Crystal & Symmetry & Case & Functional & Result & experiment \\
\hline
rhombohedral Li$_{3}$Ge & R3m, #160 & - & r2SCAN meta-GGA & magnetization M 0.00 μ_B/atom & - \\
orthorhombic AlCs$_{2}$BS$_{4}$ & Fddd, #70 & - & r2SCAN+rVV10 & magnetization M 0.00 μ_B/atom & - \\
cubic InRhRuTi & F$\bar{4}$3m, #216 & - & anisotropic Eliashberg theory in r2SCAN & r2SCAN superconducting critical temperature from the anisotropic Eliashberg equations 0.0 K & - \\
beta-SnF$_{2}$ & - & start: r²SCAN & GW (G0W0 from r2SCAN) & theoretical band-gap energy 5.60 eV & - \\
CdAs2O6 & P-31m & - & r2SCAN with independent particles and HSE06's gap & independent-particle electronic dielectric constant 3.59; Abbe number V$_{d}$ 46.5; polarization anisotropy of the absorption onset 0.23 eV; absorption coefficient at 589 nm 0.00 per μm & - \\
thortveitite-type Sc$_{2}$Ge$_{2}$O$_{7}$ & - & - & HSE06 hybrid DFT & theoretical band-gap energy 6.37 eV & - \\
SbBr3 & P63/mmc & - & r2SCAN+D4, averaged at 300 K & average hole effective mass 0.98 m_0 & - \\
cubic BeCu & Pm$\bar{3}$m, #221 & - & GGA-PBEsol & logarithmic average phonon frequency ω$_{log}$ 28.8 meV; twice the first moment of the Eliashberg function α²F(ω) 479 meV² & - \\
monoclinic Cu$_{4}$SiS$_{4}$ & P2$_{1}$/c, #14 & - & r2SCAN meta-GGA & theoretical band-gap energy 1.53 eV & - \\
hexagonal Ge$_{2}$MoSe$_{2}$F$_{4}$ & P$\bar{6}$m2, #187 & - & rev-vdW-DF2 & E$_{form}$ -1.47 eV/atom & - \\
VO(AsO4) & P4/n & - & r2SCAN+rVV10 & density ρ 4.17 g/cm³; decomposition energy ΔE$_{d}$ (compound minus competing phases) 8 meV atom⁻¹; energy of cohesion 5.07 eV/atom & - \\
NaN3 & R-3m & - & r2SCAN meta-GGA & ε$_{∞}$ (r2SCAN) 2.27 & electronic permittivity 2.2 \\